First-principles data

Lu10CuAu (I4/mmm) by PBEsol => elastic tensor component C33 76.86 GPa, elastic tensor component C44 38.02 GPa, ν_H 0.260, isotropic aggregate V_P 2.884 km/s, v_t (polycrystal) 1.643 km/s, θ_D from elastic constants 185.9 K